Relaxed structures from a DFT study of these cases:
- (benzene)(1,3-cyclohexadiene)ruthenium adsorbed on β-Si3N4(0001) with 6.0 OH and 6.0 NH per nm²
- the reaction O-H* + Ru(C6H6)(chd) → O-Ru(C6H6)(chd·H)* (Ru(C6H6)(chd) = (benzene)(1,3-cyclohexadiene)ruthenium) on β-Si3N4(0001) with 6.0 OH and 6.0 NH per nm²
- the reaction O-H* + Ru(C6H6)(chd) → O-Ru(chd)(C6H6·H)* (Ru(C6H6)(chd) = (benzene)(1,3-cyclohexadiene)ruthenium) on β-Si3N4(0001) with 6.0 OH and 6.0 NH per nm²
- the reaction N-H* + Ru(C6H6)(chd) → N-Ru(C6H6)(chd·H)* (Ru(C6H6)(chd) = (benzene)(1,3-cyclohexadiene)ruthenium) on β-Si3N4(0001) with 6.0 OH and 6.0 NH per nm²
- the reaction N-H* + Ru(C6H6)(chd) → N-Ru(chd)(C6H6·H)* (Ru(C6H6)(chd) = (benzene)(1,3-cyclohexadiene)ruthenium) on β-Si3N4(0001) with 6.0 OH and 6.0 NH per nm²
- the reaction Ru(C6H6)(chd) → Ru(C6H6)* + chd (Ru(C6H6)(chd) = (benzene)(1,3-cyclohexadiene)ruthenium) on β-Si3N4(0001) with 6.0 OH and 6.0 NH per nm²

They can include metastable forms and reference structures, such as a clean host or a free molecule. Learned potentials proposed many of the starting structures, and made any amorphous part.

A slab (C12H50N60O9RuSi45), relaxed in r2SCAN+rVV10 with the first 60 atoms held:
177
Lattice="13.1581 0 0 -6.5791 11.3953 0 0 0 30" pbc="T T F"
H 10.907 0.976 6
H 6.859 1.361 6
H 1.971 1.461 6
H 4.328 4.775 6
H 0.28 5.159 6
H 8.55 5.26 6
H -2.251 8.573 6
H 6.859 8.958 6
H 1.971 9.058 6
H 4.546 1.866 6.36
H -0.657 2.727 6.36
H 9.268 3.005 6.359
H -2.033 5.664 6.36
H 5.922 6.525 6.36
H 2.69 6.803 6.359
H 4.546 9.463 6.36
H -0.657 10.323 6.36
H -3.89 10.602 6.359
N 8.772 0 7.197
Si 10.487 0.212 7.197
Si 7.731 1.378 7.197
Si 1.52 2.207 7.197
N -0.203 2.392 7.197
N 4.609 2.426 7.197
N 8.752 2.779 7.197
N 2.193 3.798 7.197
Si 3.908 4.011 7.197
Si 1.152 5.177 7.197
Si 8.099 6.006 7.197
N -1.97 6.225 7.197
N 6.376 6.19 7.197
N 2.173 6.577 7.197
N -4.386 7.597 7.197
Si -2.672 7.809 7.197
Si 7.731 8.975 7.197
Si 1.52 9.804 7.197
N -0.203 9.989 7.197
N 4.609 10.023 7.197
N -4.406 10.375 7.197
N 4.386 0 8.649
N 10.985 1.02 8.649
N 1.97 1.372 8.649
N 6.782 1.406 8.649
Si 5.059 1.591 8.649
Si -1.152 2.42 8.649
Si 9.251 3.586 8.649
N -2.193 3.798 8.649
N 4.406 4.818 8.649
N 0.203 5.205 8.649
N 8.549 5.171 8.649
Si -1.52 5.39 8.649
Si 5.427 6.218 8.649
Si 2.672 7.384 8.649
N 4.386 7.597 8.649
N -2.173 8.617 8.649
N 1.97 8.969 8.649
N 6.782 9.003 8.649
Si 5.059 9.188 8.649
Si -1.152 10.017 8.649
Si -3.908 11.183 8.649
N 8.772 0.001 10.12
Si 10.492 0.2 10.098
Si 7.74 1.392 10.098
Si 1.504 2.209 10.099
N -0.222 2.397 10.103
N 4.612 2.407 10.1
N 8.766 2.792 10.101
N 2.193 3.798 10.117
Si 3.913 3.996 10.097
Si 1.16 5.188 10.099
Si 8.084 6.007 10.098
N -1.963 6.206 10.103
N 6.359 6.196 10.097
N 2.186 6.589 10.098
N -4.386 7.596 10.119
Si -2.665 7.794 10.099
Si 7.741 8.987 10.098
Si 1.503 9.807 10.097
N -0.222 9.993 10.101
N 4.614 10.008 10.098
N -4.393 10.389 10.1
N 6.797 1.426 11.547
N 4.421 4.791 11.547
N 1.941 8.973 11.548
N 6.8 9.027 11.548
N 10.994 0.995 11.55
N 1.942 1.377 11.551
Si 5.077 1.585 11.562
Si -1.164 2.407 11.57
Si 9.245 3.605 11.567
N 0.224 5.226 11.554
N 8.519 5.174 11.551
Si -1.497 5.388 11.571
Si 5.413 6.205 11.557
Si 2.668 7.406 11.557
N -2.168 8.591 11.551
Si 5.08 9.184 11.558
Si -1.168 9.999 11.565
Si -3.917 11.202 11.565
N -2.192 3.8 11.667
N 4.388 7.599 11.652
N -2.195 11.394 11.664
Si 10.465 0.216 13.011
Si 7.729 1.358 13.012
Si 1.536 2.222 13.019
N -0.166 2.418 12.975
N 4.572 2.44 12.972
N 8.753 2.731 12.969
Si 3.897 4.019 13.015
Si 1.165 5.166 13.016
Si 8.108 6.016 13.015
N -2.004 6.249 12.969
N 6.405 6.226 12.964
N 2.193 6.537 12.963
Si -2.691 7.816 13.019
Si 7.73 8.957 13.016
Si 1.532 9.81 13.015
N -0.171 10.011 12.97
N 4.563 10.036 12.964
N -4.404 10.332 12.971
N 2.201 3.799 13.134
N 8.768 7.596 13.144
N 2.188 11.392 13.145
H 4.092 1.822 13.627
H 2.962 6.447 13.627
H 6.103 6.943 13.623
H 4.098 9.414 13.625
H -3.635 10.242 13.636
H -0.48 10.716 13.638
H 9.507 2.651 13.651
H -0.48 3.102 13.667
H -2.397 5.63 13.678
H 6.006 1.949 14.222
H 5.273 5.211 14.224
H 6.018 9.559 14.239
H 1.867 0.449 14.263
O 10.911 1.064 14.326
O 6.747 1.326 14.319
O 2.069 1.396 14.323
H 11.823 1.391 14.281
H 8.423 4.245 14.298
O 4.362 4.886 14.317
O 8.597 5.197 14.333
H 1.872 8.035 14.252
O -2.248 8.686 14.327
O 6.745 8.919 14.318
H -1.324 8.978 14.279
O 2.058 8.985 14.322
O 0.247 5.127 14.353
H -0.484 5.756 14.399
H 10.834 3.714 14.867
C -1.935 3.946 15.855
H -3.061 5.816 16.145
H 8.645 1.108 16.244
H -0.932 2.071 16.223
H 7.326 3.218 16.521
C -1.097 3.07 16.621
C -2.334 5.125 16.556
H 0.894 3.869 16.725
C 8.738 1.692 17.151
C 8.007 2.898 17.301
C 0.068 3.634 17.409
Ru 10.157 3.385 17.581
C -1.834 5.186 17.896
H 0.241 5.748 17.918
H 10.282 0.437 17.987
C 9.661 1.309 18.147
H 0.437 2.867 18.093
C -0.378 4.88 18.183
C 8.129 3.658 18.493
H -2.274 5.953 18.53
H 7.574 4.58 18.609
C 9.82 2.079 19.332
H -0.25 4.731 19.258
C 9.041 3.252 19.493
H 10.533 1.784 20.089
H 9.186 3.873 20.367

A slab (C12H50N60O9RuSi45, net moment 2 μB), relaxed in r2SCAN+rVV10 with the first 60 atoms held:
177
Lattice="13.1581 0 0 -6.5791 11.3953 0 0 0 30" pbc="T T F"
H 10.907 0.976 6
H 6.859 1.361 6
H 1.971 1.461 6
H 4.328 4.775 6
H 0.28 5.159 6
H 8.55 5.26 6
H -2.251 8.573 6
H 6.859 8.958 6
H 1.971 9.058 6
H 4.546 1.866 6.36
H -0.657 2.727 6.36
H 9.268 3.005 6.359
H -2.033 5.664 6.36
H 5.922 6.525 6.36
H 2.69 6.803 6.359
H 4.546 9.463 6.36
H -0.657 10.323 6.36
H -3.89 10.602 6.359
N 8.772 0 7.197
Si 10.487 0.212 7.197
Si 7.731 1.378 7.197
Si 1.52 2.207 7.197
N -0.203 2.392 7.197
N 4.609 2.426 7.197
N 8.752 2.779 7.197
N 2.193 3.798 7.197
Si 3.908 4.011 7.197
Si 1.152 5.177 7.197
Si 8.099 6.006 7.197
N -1.97 6.225 7.197
N 6.376 6.19 7.197
N 2.173 6.577 7.197
N -4.386 7.597 7.197
Si -2.672 7.809 7.197
Si 7.731 8.975 7.197
Si 1.52 9.804 7.197
N -0.203 9.989 7.197
N 4.609 10.023 7.197
N -4.406 10.375 7.197
N 4.386 0 8.649
N 10.985 1.02 8.649
N 1.97 1.372 8.649
N 6.782 1.406 8.649
Si 5.059 1.591 8.649
Si -1.152 2.42 8.649
Si 9.251 3.586 8.649
N -2.193 3.798 8.649
N 4.406 4.818 8.649
N 0.203 5.205 8.649
N 8.549 5.171 8.649
Si -1.52 5.39 8.649
Si 5.427 6.218 8.649
Si 2.672 7.384 8.649
N 4.386 7.597 8.649
N -2.173 8.617 8.649
N 1.97 8.969 8.649
N 6.782 9.003 8.649
Si 5.059 9.188 8.649
Si -1.152 10.017 8.649
Si -3.908 11.183 8.649
N 8.77 0.002 10.124
Si 10.492 0.198 10.094
Si 7.736 1.393 10.099
Si 1.51 2.198 10.106
N -0.219 2.4 10.1
N 4.612 2.412 10.097
N 8.762 2.794 10.101
N 2.191 3.796 10.125
Si 3.911 3.999 10.098
Si 1.161 5.187 10.099
Si 8.081 6.01 10.096
N -1.964 6.21 10.098
N 6.356 6.189 10.099
N 2.186 6.589 10.101
N -4.385 7.596 10.114
Si -2.671 7.796 10.085
Si 7.741 8.994 10.099
Si 1.505 9.808 10.095
N -0.219 10.001 10.096
N 4.611 10.007 10.099
N -4.39 10.389 10.117
N 10.983 1.011 11.537
N 6.788 1.428 11.548
N 8.522 5.18 11.549
N -2.159 8.602 11.528
N 1.933 8.971 11.548
N 6.794 8.988 11.536
Si -1.174 10.022 11.546
N 1.947 1.374 11.558
Si 5.06 1.583 11.558
Si -1.166 2.414 11.558
Si 9.242 3.611 11.562
N 4.412 4.796 11.551
N 0.22 5.233 11.553
Si -1.501 5.395 11.563
Si 5.415 6.208 11.563
Si 2.668 7.406 11.561
Si 5.087 9.188 11.565
Si -3.943 11.161 11.648
N 4.376 0.002 11.66
N -2.195 3.809 11.667
N 4.384 7.601 11.666
N 4.565 10.071 12.946
Si 10.456 0.234 12.997
Si 7.719 1.374 13.013
Si 1.535 2.22 13.013
N -0.175 2.436 12.975
N 4.557 2.441 12.972
N 8.749 2.745 12.97
Si 3.887 4.023 13.017
Si 1.151 5.166 13.02
Si 8.111 6.026 13.011
N 6.406 6.21 12.975
N -2.011 6.268 12.964
N 2.182 6.539 12.976
Si -2.715 7.832 12.963
Si 7.736 9.011 13.012
Si 1.54 9.816 13.012
N -0.18 10.018 12.972
N -4.39 7.609 13.134
N -4.431 10.36 13.071
N 8.755 0.009 13.155
N 2.188 3.805 13.159
H 4.058 1.818 13.609
H 9.526 2.636 13.622
H -0.466 3.182 13.608
H -2.484 5.651 13.625
H 2.967 6.425 13.618
H 6.124 6.962 13.608
H -0.453 10.802 13.57
H 4.227 9.454 13.68
H 1.982 0.37 13.997
H -1.24 9.087 14.023
H 11.818 1.485 14.133
H 5.976 1.961 14.181
H 8.462 4.251 14.239
H 5.265 5.234 14.198
H 1.903 8.011 14.175
O 10.909 1.154 14.273
O 2.059 1.335 14.279
O 6.722 1.345 14.308
O 4.359 4.895 14.315
O 0.166 5.138 14.324
O 8.649 5.202 14.318
H -0.552 5.788 14.251
O -2.136 8.714 14.254
O 6.723 8.773 14.282
O 2.052 8.966 14.308
H 6.196 9.534 14.553
Ru -3.474 9.995 15.307
H -0.04 9.992 15.498
H 0.244 0.772 15.744
C -6.465 11.217 16.246
H 4.558 11.318 16.268
H 5.027 0.302 16.433
C 0.054 10.263 16.549
C 5.426 10.735 16.547
C -5.332 10.473 16.602
H 0.835 11.025 16.593
H -4.35 11.052 16.606
H 1.329 8.551 16.824
C -1.267 10.831 17.05
C -2.398 9.799 17.09
C 5.275 9.507 17.188
H -2.724 7.636 17.324
C -1.953 8.401 17.255
C 0.46 9.007 17.307
C 7.668 9.277 17.315
C -0.67 8.028 17.368
H 4.282 9.129 17.399
H -0.433 6.982 17.536
C 6.395 8.783 17.572
H -4.631 8.722 17.662
H -3.094 10.044 17.899
H 6.283 7.834 18.083
H -1.132 11.238 18.061
H 0.781 9.261 18.327

A slab (C12H50N60O9RuSi45), relaxed in r2SCAN+rVV10 with the first 60 atoms held:
177
Lattice="13.1581 0 0 -6.5791 11.3953 0 0 0 30" pbc="T T F"
H 10.907 0.976 6
H 6.859 1.361 6
H 1.971 1.461 6
H 4.328 4.775 6
H 0.28 5.159 6
H 8.55 5.26 6
H -2.251 8.573 6
H 6.859 8.958 6
H 1.971 9.058 6
H 4.546 1.866 6.36
H -0.657 2.727 6.36
H 9.269 3.005 6.359
H -2.033 5.664 6.36
H 5.922 6.525 6.36
H 2.689 6.803 6.359
H 4.546 9.463 6.36
H -0.657 10.323 6.36
H -3.89 10.602 6.359
N 8.772 0 7.197
Si 10.487 0.212 7.197
Si 7.731 1.379 7.197
Si 1.52 2.207 7.197
N -0.203 2.392 7.197
N 4.609 2.426 7.197
N 8.752 2.779 7.197
N 2.193 3.798 7.197
Si 3.908 4.011 7.197
Si 1.152 5.177 7.197
Si 8.099 6.006 7.197
N -1.97 6.225 7.197
N 6.376 6.191 7.197
N 2.173 6.577 7.197
N -4.386 7.597 7.197
Si -2.672 7.809 7.197
Si 7.731 8.975 7.197
Si 1.52 9.804 7.197
N -0.203 9.989 7.197
N 4.609 10.023 7.197
N -4.406 10.375 7.197
N 4.386 0 8.649
N 10.985 1.02 8.649
N 1.97 1.372 8.649
N 6.783 1.406 8.649
Si 5.059 1.591 8.649
Si -1.152 2.42 8.649
Si 9.251 3.586 8.649
N -2.193 3.799 8.649
N 4.406 4.818 8.649
N 0.203 5.205 8.649
N 8.549 5.171 8.649
Si -1.52 5.389 8.649
Si 5.427 6.218 8.649
Si 2.672 7.384 8.649
N 4.386 7.597 8.649
N -2.173 8.617 8.649
N 1.97 8.969 8.649
N 6.782 9.003 8.649
Si 5.059 9.188 8.649
Si -1.152 10.017 8.649
Si -3.908 11.183 8.649
N 8.772 -0.001 10.118
Si 10.492 0.197 10.097
Si 7.739 1.39 10.098
Si 1.506 2.209 10.099
N -0.22 2.395 10.099
N 4.615 2.409 10.1
N 8.764 2.791 10.098
N 2.193 3.798 10.117
Si 3.913 3.997 10.097
Si 1.162 5.189 10.097
Si 8.083 6.008 10.097
N -1.967 6.207 10.097
N 6.358 6.197 10.099
N 2.186 6.591 10.1
N -4.385 7.597 10.123
Si -2.666 7.795 10.097
Si 7.74 8.989 10.1
Si 1.504 9.806 10.098
N -0.223 9.995 10.101
N 4.615 10.005 10.1
N -4.391 10.389 10.104
N 10.995 0.992 11.548
N 6.8 1.428 11.55
N 4.412 4.797 11.547
N 0.219 5.228 11.546
N 8.519 5.174 11.548
N 1.943 1.378 11.552
Si 5.079 1.592 11.567
Si -1.166 2.401 11.561
Si 9.245 3.604 11.56
Si -1.5 5.379 11.554
Si 5.411 6.205 11.562
Si 2.663 7.405 11.565
N -2.16 8.59 11.552
N 1.938 8.973 11.551
N 6.803 9.022 11.552
Si 5.081 9.184 11.565
Si -1.167 10.007 11.564
Si -3.915 11.202 11.573
N 4.386 0.004 11.666
N 10.965 3.794 11.653
N 4.384 7.599 11.663
Si 10.468 0.221 13.015
Si 7.735 1.364 13.015
Si 1.532 2.222 13.015
N -0.172 2.42 12.967
N 4.569 2.455 12.966
N 8.766 2.733 12.965
Si 3.886 4.026 13.015
Si 1.147 5.161 13.015
Si 8.11 6.011 13.015
N -2.025 6.226 12.956
N 6.409 6.222 12.966
N 2.173 6.536 12.97
Si -2.691 7.804 13.005
Si 7.732 8.958 13.024
Si 1.533 9.816 13.018
N -0.174 10.017 12.976
N 4.567 10.041 12.97
N -4.403 10.328 12.974
N 8.77 -0.001 13.136
N 2.188 3.803 13.136
N 8.773 7.593 13.16
H 4.129 1.838 13.649
H 9.533 2.643 13.631
H -0.481 3.127 13.633
H -2.484 5.601 13.617
H 2.939 6.447 13.637
H 6.101 6.932 13.63
H 4.105 9.42 13.634
H -0.475 10.737 13.635
H -3.697 10.31 13.715
H -1.262 9 14.174
H 1.839 0.478 14.348
O 10.918 1.091 14.32
O 6.78 1.321 14.331
O 2.049 1.422 14.335
H 11.837 1.395 14.261
H 6.063 1.97 14.326
H 8.437 4.227 14.25
O 4.332 4.899 14.319
O 0.166 5.12 14.318
H 5.254 5.193 14.27
O 8.628 5.177 14.316
H -0.559 5.762 14.254
H 1.857 8.044 14.27
O -2.154 8.629 14.316
O 6.736 8.907 14.316
O 2.058 8.992 14.325
H 6.018 9.556 14.25
H 4.362 0.393 15.102
H -3.239 6.826 15.751
H -0.297 10.29 15.82
C -2.173 11.334 16.087
H 7.592 7.542 16.297
Ru -2.847 9.383 16.465
C -1.088 10.501 16.542
H 2.348 0.425 16.692
C -3.446 7.339 16.682
C -3.297 11.345 16.968
C 8.363 7.587 17.057
H -1.42 7.182 17.481
C -2.442 7.479 17.696
C -0.6 10.596 17.971
H 6.684 0.036 18.074
H -0.037 9.688 18.205
C -3.098 10.573 18.165
C 8.015 7.775 18.382
H 6.975 7.931 18.643
H -3.978 10.398 18.782
C -1.795 10.751 18.927
C -2.842 7.581 19.049
H 4.797 0.34 19.409
C -4.169 7.717 19.392
H -1.74 10.014 19.73
H -2.084 7.534 19.823
H -4.46 7.792 20.433
